Simulation summary

crystal, system, functional, remark, result
"TiO2 (anatase, 8 f.u. cell, 2 Ce in place of Ti)", "one quasi-random arrangement, no external stress, P-1 space group, axes of the anatase parent cell with a ≤ b, single-domain fixed-cell response at 0 K", PBEsol, the same calculation in r2SCAN+rVV10 missed its lab check; the anatase cell is partly reconstructed, ⟨εs⟩ 51.6; static εr (E ∥ a) 34.2; static dielectric constant along b 89.1; static dielectric tensor component εcc 31.6
perovskite SrTiO3, "(111) film at +1% biaxial strain, space group P1, pseudocubic axes a ≤ b ≤ c, single domain at 0 K and fixed strain", PBEsol, "the same calculation in r2SCAN+rVV10 missed its lab check; a very soft mode makes the permittivity uncertain normal to the film; functionals disagree over twofold along one direction; functionals disagree on how polar it is; the cell is polar, so this may be a frozen ferroelectric's response; omits the quantum motion that keeps real SrTiO3 non-polar", ⟨εs⟩ 247; out-of-plane static κ 166; static εr (E ∥ a) 162; static dielectric constant along b 254; static dielectric tensor component εcc 324
"ZrO2 with the monoclinic P21/c structure, Lu acceptors on 6.25% of the cation sublattice, O-site vacancies (1.56%) providing charge compensation", "film constrained in plane to the (111) net of the polar phase, biaxially strained by +2%, own lowest-energy orientation, alloy modeled by one Zr30Lu2O63 SQS", LDA, not checked against measurements, "average low-frequency dielectric constant at constant strain 20.3; static permittivity normal to the film at fixed strain, with its long axis at about 55° to the film's normal, its twofold axis at about 55° to the film's normal and the normal within its obtuse angle 20.6; mean electronic dielectric constant 5.38; smallest eigenvalue of the static εr tensor at zero strain change 17.6; middle principal static relative permittivity at fixed strain 21.1; highest principal component of the static clamped-strain permittivity 22.3"
polar orthorhombic (Pca21) Hf0.5Zr0.5O2 with Ge on 6.25% of the cation sites, "(001) film at +1% biaxial strain, one quasi-random Hf15Zr15Ge2O64 cell", r2SCAN+rVV10, not checked against measurements, "average low-frequency dielectric constant at constant strain 25.7; static dielectric constant normal to the film at fixed strain 27.8; mean electronic dielectric constant 4.83; static dielectric constant for E ∥ a (long axis), clamped cell 19.9; strain-clamped static dielectric constant εbb 29.5; static k value along the polar c axis at fixed strain 27.8"
"ZrO2 with the monoclinic P21/c structure, B acceptors on 6.25% of the cation sublattice, O-site vacancies (1.56%) providing charge compensation", "stress-free, Zr30B2O63 SQS supercell, one configuration", LDA, -, average low-frequency dielectric constant at constant strain 18.2; smallest eigenvalue of the static εr tensor at zero strain change 15.9; middle principal static relative permittivity at fixed strain 18.8; highest principal component of the static clamped-strain permittivity 20.0
polar orthorhombic (Pca21) HfO2, "(011) film, εxx = εyy = -1%", r2SCAN+rVV10, not checked against measurements, "average low-frequency dielectric constant at constant strain 20.3; static dielectric constant normal to the film at fixed strain 21.8; mean electronic dielectric constant 4.74; static dielectric constant for E ∥ a (long axis), clamped cell 18.0; strain-clamped static dielectric constant εbb 22.3; static k value along the polar c axis at fixed strain 20.6"
tetragonal (P42/nmc) Hf0.5Zr0.5O2 with Al on 6.25% of the cation sites and compensating vacancies on 1.56% of the O sites, "stress-free, one quasi-random Hf15Zr15Al2O63 cell", PBEsol, "the same calculation in r2SCAN+rVV10 missed its lab check; the cell is held, and may deform if free; linear only in small fields; functionals disagree widely", average low-frequency dielectric constant at constant strain 50.3; smallest eigenvalue of the static εr tensor at zero strain change 20.2; middle principal static relative permittivity at fixed strain 51.2; highest principal component of the static clamped-strain permittivity 79.5
"HfO2 with the monoclinic P21/c structure, Y acceptors on 6.25% of the cation sublattice, O-site vacancies (1.56%) providing charge compensation", "film constrained in plane to the (001) net of the polar phase, biaxially strained by -2%, own lowest-energy orientation, alloy modeled by one Hf30Y2O63 SQS", LDA, not checked against measurements, "average low-frequency dielectric constant at constant strain 16.5; static relative permittivity perpendicular to the film plane, strain held fixed, long axis along the normal and twofold axis lying in the plane 14.3; mean electronic dielectric constant 4.96; smallest eigenvalue of the static εr tensor at zero strain change 14.0; middle principal static relative permittivity at fixed strain 17.3; highest principal component of the static clamped-strain permittivity 18.3"
"Y-doped monoclinic HfO2 (P21/c) with 6.25% of cation sites doped, charge-compensating O vacancies on 1.56% of O sites and uncompensated O vacancies on a further 3.12%", "stress-free, Hf30Y2O61 SQS supercell, one configuration", r2SCAN, not checked against measurements, average low-frequency dielectric constant at constant strain 17.9; mean electronic dielectric constant 4.89; smallest eigenvalue of the static εr tensor at zero strain change 15.2; middle principal static relative permittivity at fixed strain 18.6; highest principal component of the static clamped-strain permittivity 19.9
anatase TiO2 co-doped with 4 Sc and 4 Ta on Ti sites per 8 formula units, "lowest in energy of the arrangements tried, relaxed to σij = 0, P2/c space group, ideal anatase frame with a ≤ b, one domain, fixed-strain response at 0 K", r2SCAN+rVV10 with PBEsol's Born charges and ε∞, this method missed its lab check, ⟨εs⟩ 15.0; static εr (E ∥ a) 15.7; static dielectric constant along b 15.7; static dielectric tensor component εcc 13.7
"Mn-doped, O-deficient tetragonal ZrO2 (P42/nmc) with Mn on 6.25% of cation sites and compensating vacancies on 3.12% of O sites", "stress-free, Zr30Mn2O62 SQS supercell, one configuration", r2SCAN, the same calculation in r2SCAN+rVV10 missed its lab check, average low-frequency dielectric constant at constant strain 44.1; smallest eigenvalue of the static εr tensor at zero strain change 20.6; middle principal static relative permittivity at fixed strain 54.1; highest principal component of the static clamped-strain permittivity 57.6
"Cd-doped, O-deficient tetragonal ZrO2 (P42/nmc) with Cd on 9.38% of cation sites and compensating vacancies on 4.69% of O sites", "stress-free, Zr29Cd3O61 SQS supercell, one configuration", HSE06, "the same calculation in r2SCAN+rVV10 missed its lab check; the tetragonal cell is distorted, and is tetragonal only on average", average low-frequency dielectric constant at constant strain 31.7; smallest eigenvalue of the static εr tensor at zero strain change 25.8; middle principal static relative permittivity at fixed strain 32.8; highest principal component of the static clamped-strain permittivity 36.4
"La-doped, O-deficient tetragonal Hf0.5Zr0.5O2 (P42/nmc) with La on 12.5% of cation sites and compensating vacancies on 3.12% of O sites", "film constrained in plane to the (001) net of the polar phase, biaxially strained by 0%, own lowest-energy orientation, alloy modeled by one Hf14Zr14La4O62 SQS", r2SCAN, "the same calculation in r2SCAN+rVV10 missed its lab check; the tetragonal cell is distorted, and is tetragonal only on average", "average low-frequency dielectric constant at constant strain 30.3; out-of-plane static dielectric constant (constant strain, c axis in plane) 31.2; smallest eigenvalue of the static εr tensor at zero strain change 27.8; middle principal static relative permittivity at fixed strain 30.7; highest principal component of the static clamped-strain permittivity 32.3"
Pca2₁ ZrO2 with Al on 6.25% and W on 3.12% of the cation sites, "stress-free, Zr29Al2WO64 SQS supercell, one configuration", r2SCAN+rVV10, -, "average low-frequency dielectric constant at constant strain 28.2; static dielectric constant for E ∥ a (long axis), clamped cell 20.5; strain-clamped static dielectric constant εbb 29.7; static k value along the polar c axis at fixed strain 34.5"
"ZrO2:Sn (polar orthorhombic, Pca2_1) with Sn on 6.25% of cation sites and 1.56% of O sites vacant, the vacancies uncompensated", "stress-free, Zr30Sn2O63 SQS supercell, one configuration", r2SCAN+rVV10, not checked against measurements, "average low-frequency dielectric constant at constant strain 25.6; mean electronic dielectric constant 5.14; static dielectric constant for E ∥ a (long axis), clamped cell 21.6; strain-clamped static dielectric constant εbb 26.8; static k value along the polar c axis at fixed strain 28.5"
HfO2 with the monoclinic P21/c structure and 25% cationic substitution by Ge, "stress-free, Hf24Ge8O64 SQS supercell, one configuration", PBEsol, the monoclinic phase is strongly distorted, average low-frequency dielectric constant at constant strain 22.5; smallest eigenvalue of the static εr tensor at zero strain change 15.9; middle principal static relative permittivity at fixed strain 19.8; highest principal component of the static clamped-strain permittivity 31.7
tetragonal (P42/nmc) Hf0.5Zr0.5O2 with Er on 6.25% of the cation sites and compensating vacancies on 1.56% of the O sites, "clamped to the polar phase's (001) plane at 0% biaxial strain, in its own lowest orientation, one quasi-random Hf15Zr15Er2O63 cell", r2SCAN+rVV10, "this method missed its lab check; the tetragonal cell is distorted, and is tetragonal only on average; linear only in small fields", "average low-frequency dielectric constant at constant strain 40.1; out-of-plane static dielectric constant (constant strain, c axis in plane) 43.8; smallest eigenvalue of the static εr tensor at zero strain change 20.7; middle principal static relative permittivity at fixed strain 38.2; highest principal component of the static clamped-strain permittivity 61.6"
anatase-type TiO2 containing 1 titanium vacancy and 4 O-site F for every 8 formula units, "space group P2, lowest-energy configuration sampled, fully relaxed at zero pressure, a ≤ b in the parent anatase frame, single domain, strain held fixed, 0 K", LDA, the same calculation in r2SCAN+rVV10 missed its lab check, ⟨εs⟩ 38.4; static εr (E ∥ a) 47.6; static dielectric constant along b 47.6; static dielectric tensor component εcc 20.0
monoclinic (P21/c) Hf0.5Zr0.5O2 with Sn on 6.25% of the cation sites, "clamped to the polar phase's (001) plane at -2% biaxial strain, in its own lowest orientation, one quasi-random Hf15Zr15Sn2O64 cell", r2SCAN, not checked against measurements, "average low-frequency dielectric constant at constant strain 18.0; static relative permittivity perpendicular to the film plane, strain held fixed, long axis along the normal and twofold axis lying in the plane 15.4; mean electronic dielectric constant 4.71; smallest eigenvalue of the static εr tensor at zero strain change 14.9; middle principal static relative permittivity at fixed strain 19.0; highest principal component of the static clamped-strain permittivity 19.9"
polar orthorhombic (Pca21) ZrO2 with Cr on 6.25% of the cation sites and compensating vacancies on 1.56% of the O sites, "stress-free, one quasi-random Zr30Cr2O63 cell", PBEsol, -, "average low-frequency dielectric constant at constant strain 25.8; static dielectric constant for E ∥ a (long axis), clamped cell 22.1; strain-clamped static dielectric constant εbb 27.8; static k value along the polar c axis at fixed strain 27.6"
rutile TiO2 supercell (16 formula units) with 1 N and 1 F substituting for O atoms, "lowest arrangement found, stress-free, space group Fmm2, the ideal rutile cell's axes a ≤ b, single domain at 0 K and fixed strain", PBEsol, "the same calculation in r2SCAN+rVV10 missed its lab check; a very soft mode makes the permittivity uncertain along one axis; functionals disagree over twofold along one direction; functionals disagree on how polar it is; the cell is polar, so this may be a frozen ferroelectric's response; undoped rutile TiO2 comes out much too soft", ⟨εs⟩ 423; static εr (E ∥ a) 175; static dielectric constant along b 175; static dielectric tensor component εcc 920
Ruddlesden–Popper (RP) compound Sr4Ti3O10, "(001) film at -0.5% biaxial strain, space group Cmce, the ideal Ruddlesden-Popper cell's axes a ≤ b, single domain at 0 K and fixed strain", r2SCAN+rVV10 with PBEsol's Born charges and ε∞, this method missed its lab check, ⟨εs⟩ 120; out-of-plane static κ 40.0; static εr (E ∥ a) 159; static dielectric constant along b 159; static dielectric tensor component εcc 40.0
HfO2 with the monoclinic P21/c structure and 3.12% cationic substitution by C, "stress-free, Hf31CO64 SQS supercell, one configuration", LDA, -, average low-frequency dielectric constant at constant strain 16.7; smallest eigenvalue of the static εr tensor at zero strain change 14.3; middle principal static relative permittivity at fixed strain 17.4; highest principal component of the static clamped-strain permittivity 18.5
Sc-substituted polar orthorhombic ZrO2 with Sc on 6.25% of cation sites and 1.56% of the O sites vacant to compensate it, "(111) film, +3% epitaxial strain, one Zr30Sc2O63 SQS supercell", r2SCAN+rVV10, not checked against measurements; the polar phase is strongly distorted, "average low-frequency dielectric constant at constant strain 34.4; static dielectric constant normal to the film at fixed strain 35.7; mean electronic dielectric constant 4.97; static dielectric constant for E ∥ a (long axis), clamped cell 22.0; strain-clamped static dielectric constant εbb 34.5; static k value along the polar c axis at fixed strain 46.8"
"Y,Ce-codoped m-ZrO2 (P21/c), 12.5% Y and 6.25% Ce per cation site, compensating V_O on 3.12% of O sites", "stress-free, Zr26Y4Ce2O62 SQS supercell, one configuration", PBEsol, -, average low-frequency dielectric constant at constant strain 20.9; smallest eigenvalue of the static εr tensor at zero strain change 18.7; middle principal static relative permittivity at fixed strain 20.9; highest principal component of the static clamped-strain permittivity 23.0
"SrTiO3 (perovskite, 4 f.u. cell, 1 Sc in place of Ti, 1 F in place of O)", "stress-free P1 cell, most stable ordering found, pseudocubic frame with a ≤ b ≤ c, single-domain state at 0 K, strain held fixed", PBEsol, "the same calculation in r2SCAN+rVV10 missed its lab check; a very soft mode makes the permittivity uncertain along one axis; functionals disagree on how polar it is; the cell is polar, so this may be a frozen ferroelectric's response; omits the quantum motion that keeps real SrTiO3 non-polar", ⟨εs⟩ 98.5; static εr (E ∥ a) 150; static dielectric constant along b 69.9; static dielectric tensor component εcc 75.1
"In-doped, O-deficient tetragonal HfO2 (P42/nmc) with In on 6.25% of cation sites and compensating vacancies on 1.56% of O sites", "film constrained in plane to the (111) net of the polar phase, biaxially strained by +2%, own lowest-energy orientation, alloy modeled by one Hf30In2O63 SQS", r2SCAN, "the same calculation in r2SCAN+rVV10 missed its lab check; the tetragonal cell is distorted, and is tetragonal only on average", "average low-frequency dielectric constant at constant strain 35.0; static ε^S33 in the film frame, fourfold axis at ~55° to the film normal 33.3; smallest eigenvalue of the static εr tensor at zero strain change 19.1; middle principal static relative permittivity at fixed strain 34.4; highest principal component of the static clamped-strain permittivity 51.7"
"ZrO2 with the monoclinic P21/c structure, Dy acceptors on 18.8% of the cation sublattice, O-site vacancies (4.69%) providing charge compensation", "stress-free, Zr26Dy6O61 SQS supercell, one configuration", r2SCAN+rVV10, -, average low-frequency dielectric constant at constant strain 18.8; smallest eigenvalue of the static εr tensor at zero strain change 16.6; middle principal static relative permittivity at fixed strain 19.4; highest principal component of the static clamped-strain permittivity 20.5
"Hf0.5Zr0.5O2 with the monoclinic P21/c structure, Ca acceptors on 6.25% of the cation sublattice, O-site vacancies (3.12%) providing charge compensation", "film constrained in plane to the (111) net of the polar phase, biaxially strained by +2%, own lowest-energy orientation, alloy modeled by one Hf15Zr15Ca2O62 SQS", r2SCAN+rVV10, not checked against measurements, "average low-frequency dielectric constant at constant strain 19.2; static permittivity normal to the film at fixed strain, with its long axis at about 55° to the film's normal, its twofold axis at about 55° to the film's normal and the normal within its obtuse angle 20.0; mean electronic dielectric constant 4.73; smallest eigenvalue of the static εr tensor at zero strain change 16.6; middle principal static relative permittivity at fixed strain 20.0; highest principal component of the static clamped-strain permittivity 20.9"
tetragonal (P42/nmc) Hf0.5Zr0.5O2, "stress-free, one quasi-random Hf16Zr16O64 cell", LDA, the same calculation in r2SCAN+rVV10 missed its lab check; functionals disagree widely, average low-frequency dielectric constant at constant strain 46.2; smallest eigenvalue of the static εr tensor at zero strain change 19.2; middle principal static relative permittivity at fixed strain 59.3; highest principal component of the static clamped-strain permittivity 60.1
"HfO2 with the monoclinic P21/c structure, Mg acceptors on 3.12% of the cation sublattice, O-site vacancies (1.56%) providing charge compensation", "film constrained in plane to the (111) net of the polar phase, biaxially strained by +1%, own lowest-energy orientation, alloy modeled by one Hf31MgO63 SQS", r2SCAN, not checked against measurements, "average low-frequency dielectric constant at constant strain 18.3; static permittivity normal to the film at fixed strain, with its long axis at about 55° to the film's normal, its twofold axis at about 55° to the film's normal and the normal within its obtuse angle 20.0; mean electronic dielectric constant 4.64; smallest eigenvalue of the static εr tensor at zero strain change 15.6; middle principal static relative permittivity at fixed strain 19.0; highest principal component of the static clamped-strain permittivity 20.3"
Pca2₁ ZrO2 with La on 6.25% and Ta on 6.25% of the cation sites, "stress-free, Zr28La2Ta2O64 SQS supercell, one configuration", r2SCAN, -, "average low-frequency dielectric constant at constant strain 28.0; static dielectric constant for E ∥ a (long axis), clamped cell 23.2; strain-clamped static dielectric constant εbb 30.6; static k value along the polar c axis at fixed strain 30.1"